Simulation summary

We ran PBE+D3(BJ) on rhombohedral ordered Mg0.75Zn0.25O(11-20) (R-3m) (6.0 Å film) (remark: doubtful: it includes the strain energy of another functional's geometry) and found that its specific surface energy is 2.57 J/m2.
When monoclinic Rh2Al9 (P2_1/c) is calculated with LDA (remark: doubtful: it includes the strain energy of another functional's geometry), the ΔEf is -0.51 eV atom⁻¹.
When a neutral Ge interstitial in SnSi5Ge5C (Pm) (24-atom cell, from the pure elements) is calculated with PET-OMat-S (machine-learned potential), the formation energy E_f is 0.87 eV.
We ran rigid-ion Morse (force field) on monoclinic MgTiO3 (magnesium metatitanate) (C2/m) and found that its lowest ω_opt(Γ) (< 0 if imaginary) is 112.2 cm-1.
When trigonal Ga2NP(11-20) (P3m1) (3.5 Å film) is calculated with r²SCAN, the conduction band minimum below the vacuum level is 3.11 eV.
When a zinc-for-silicon substitution (next to 2 Si, 2 Ti and 3 Zr) in monoclinic Zr2TiPtSi4 (Pm) (25% Zn) is calculated with PBEsol+SOC, the electronic density of states near the Fermi level (within about 0.4 eV) is 0.477 states/eV per atom.
We ran HSEsol on the (11-20) surface of HgZnSSe (P3m1) (4.0 Å film) and found that its theoretical band gap Eg is 3.06 eV.
We ran HSE on N substituting for C in a sheet of C (1 in 32) and found that its theoretical highest occupied to lowest unoccupied eigenvalue gap is 0.000 eV.
We ran GGA-PBE on the neutral nitrogen vacancy (next to 3 Hf and 3 Ti) in trigonal HfZrTiN3 (P3m1) (24-atom cell) and found that its electronic density of states near the Fermi level (within about 0.4 eV) is 0.398 states/eV per atom.
When monoclinic Ba2LaNbO6(010) (C2/m) (6.1 Å film) is calculated with GGA-PBEsol, the conduction band minimum below the vacuum level is 2.27 eV.
We ran GGA-PBE on the (110) face of orthorhombic Ta2O5 (tantala) (Cmmm) (7.4 Å film) and found that its E_vac − E_VBM is 6.61 eV.
We ran GGA-PBEsol on S substituting for As (6-fold site) in Ga6PAs3Sb2 (Cm) (8.33% S) and found that its unit-cell parameter a is 5.552 angstrom, its unit cell dimension b is 5.340 angstrom, its length of lattice vector c is 16.44 angstrom, its mean dopant–neighbour distance over the 6 closest atoms is 2.689 angstrom and its ΔV_atom/V_atom is 0.271 %.
We ran PW91 on the (100) surface of LaAlO3 (I4/mcm) (8.1 Å film) and found that its conduction band minimum below the vacuum level is 2.34 eV.
We ran r²SCAN on 3R-copper indium oxide(11-20) (8.4 Å film) and found that its conduction band minimum below the vacuum level is 4.02 eV.
We ran GGA-PBE on tetragonal Sr3NbTi2O9 (P4/mmm) and found that its unit-cell parameter a is 3.986 angstrom and its length of lattice vector c is 11.96 angstrom.
When a neutral Ge-on-Si antisite (3-fold site) in Si2CGe (P3m1) (36-atom cell, from the pure elements) is calculated with SevenNet-0 (machine-learned potential) (remark: doubtful: it relaxed to a cell whose proportions differ from the given one's by over 8%), the formation energy E_f is -0.12 eV.
When rhombohedral NiFe(10-10) (R-3m) (5.8 Å film) is calculated with MACE-MPA-0 (machine-learned potential), the specific surface energy is 2.31 J/m2.
We ran GGA-PBE on rock salt niobium monocarbide(001) (Fm-3m) (4.4 Å film) (remark: doubtful: it includes the strain energy of another functional's geometry) and found that its specific surface energy is 1.52 J/m2. As measured, NbC (Fm-3m) has a mean surface energy of 2.35 J/m².
When an atomically thin sheet of Sn2Ge6S3Se5 is calculated with GGA-PBE, the E_vac − E_VBM is 4.75 eV.
We ran MACE-MPA-0 (machine-learned potential) on the (010) surface of MnNiP (Pnma) (3.4 Å film) and found that its specific surface energy is 1.65 J/m2.
We ran PET-OMat-S (machine-learned potential) on orthorhombic Mn2Fe3(001) (Immm) (12.5 Å film) and found that its specific surface energy is 2.73 J/m2.
We ran GGA-PBEsol on trigonal tellurium(0001) (P3_121) (4.0 Å film) and found that its work function Φ is 4.13 eV. In the lab, Te (A8, P3121) shows a work function of 4.73 eV (thermionic).
We ran LDA on a neutral Al vacancy (site 2 of 2) in dhcp Al (P63/mmc) (48-atom cell, from the pure elements) (remark: doubtful: it includes the strain energy of another functional's geometry) and found that its formation energy E_f is 0.66 eV.
We ran r²SCAN+rVV10 on a neutral gallium-on-sulfur antisite defect in β-gallium(II) sulfide (P6_3/mmc) (32-atom cell, S-rich) (remark: doubtful: it includes the strain energy of another functional's geometry) and found that its formation energy E_f is 5.64 eV.